Al4Tb (Imma), ε_biax = -3% in the (001) plane, all other strains zero by PBEsol => magnetic moment 1.15 μB per atom